Computed values

- CrRh3 (Pm-3m, No. 221): r2SCAN density 11.05 g/cm³, energy above competing phases -27 meV/atom, cohesive energy 5.11 eV/atom, states at Fermi level 0.95 per eV per atom
- MgGaF5 (C2/c, No. 15): r2SCAN density 3.80 g/cm³, energy above competing phases 66 meV/atom, cohesive energy 4.51 eV/atom
- Fe9Co2 (C2/m, No. 12): r2SCAN density 8.11 g/cm³, energy above competing phases 19 meV/atom, cohesive energy 4.76 eV/atom, states at Fermi level 0.49 per eV per atom
- BaMg2(PO4)2 (P-3, No. 147): r2SCAN density 3.13 g/cm³, energy above competing phases 26 meV/atom, cohesive energy 5.63 eV/atom